DFT results

Cu2 Pd1 Sn1 in Pmmn / r2SCAN / mean Bader charge (Cu) 0.03 e / mean Bader charge (Pd) -0.55 e / mean Bader charge (Sn) 0.48 e
Cu4 Ge3 In1 La2 in P-4m2 / r2SCAN / unscreened plasma energy of free electrons 4.60 eV / least unscreened plasma energy over polarisations 3.56 eV / lowest plasmon 13.82 eV / sunlight absorbed by an opaque piece 44 % / daylight through a 10 nm film 26 % / width of hyperbolic range 0.00 eV
C18H14AuCl2PS in P-1 / r2SCAN+rVV10 / mean Bader basin volume (Au) 20.9 Å³ / mean Bader basin volume (C) 11.5 Å³ / mean Bader basin volume (P) 7.0 Å³ / mean Bader basin volume (H) 6.4 Å³ / mean Bader basin volume (S) 28.2 Å³ / mean Bader basin volume (Cl) 32.8 Å³
C8H9NO4S in P-1 / r2SCAN+rVV10 / hole mass (at 10° from c) 2.2 m_e / hole mass (at 11° from the normal to the bc plane) 4.4 m_e
Fe2 Pt1 Rh1 in I4/mmm / r2SCAN / states at Fermi level with spin-orbit coupling 0.53 per eV per atom / cohesive energy with spin-orbit coupling 5.17 eV/atom
Cr1 Ni2 Rh5 in I4/mmm / r2SCAN / absorption of a small sphere in water (400 to 700 nm) 8.5 μm²/μm³ / absorption of a small sphere in water (700 to 1350 nm) 2.3 μm²/μm³
Cl4 Rb2 Ti1 in I4/mmm / r2SCAN+U+rVV10 / mean electron mass 4.60 m_e
Al1 Sn3 Sr2 in Cm / r2SCAN / shear modulus 18.1 GPa / Young's modulus 47.0 GPa / Poisson ratio 0.30 / density 5.23 g/cm³ / hydrostatic bulk modulus 37.2 GPa / universal anisotropy index 1.4
Ti2Mo3Si4 in Pnma / r2SCAN / volume 14.6 Å³/atom
Cl6 Ra2 Sr1 in Immm / r2SCAN+rVV10 / mean electron mass 0.39 m_e
As1 Fe1 O4 in Pmn2_1 / r2SCAN+U shifted to the HSE06 gap / refractive index at long wavelengths 2.03 / electronic permittivity 4.12 / refractive index at 589 nm 2.10 / birefringence at long wavelengths 0.080 / birefringence at 589 nm 0.086 / Abbe number 18
Cd1 Eu1 Mg1 in P-62m / r2SCAN / quadrupole coupling size (Mg) 1.53 MHz / highest NQR line (Mg) 0.432 MHz
Co3 Ir1 in I4/mmm / r2SCAN / net moment 1.71 μB/atom
F6 Pd1 Zn1 in R-3 / GW (G0W0 from r2SCAN) / computed band gap 4.57 eV
Ac1 Ga2 Ir2 Li1 in P-3m1 / r2SCAN / colour CIELAB (L*) 84 / colour CIELAB (a*) 1 / colour CIELAB (b*) 3 / colour CIELAB (C*) 3
C28H24N2O2S in C2 / r2SCAN+rVV10 / nearest neighbours (C–H) 1.08 Å / nearest neighbours (C–O) 1.22 Å / nearest neighbours (C–N) 1.37 Å / nearest neighbours (C–C) 1.39 Å / nearest neighbours (C–S) 1.79 Å